{"formula": "F-adsorbed Rh(100) (θ = 13.9 F/nm², initially adsorbate-free surface)", "case": "1.15 nm² cell", "xc": "r²SCAN+rVV10", "remark": "its electronic state is in doubt", "q_Rh from Bader analysis before modification, averaged over surface Rh that will bond to 2 added F [e]": -0.04, "Q_Bader (mean, after modification) of surface Rh bonded to 2 added F [e]": 0.54, "mean Rh–Rh back-bond length before modification, for back bonds that stay intact, surface Rh bonded to 2 of the added F [angstrom]": 2.650, "mean Rh–Rh back-bond length after modification, intact back bonds of surface Rh bonded to 2 added F [angstrom]": 2.671}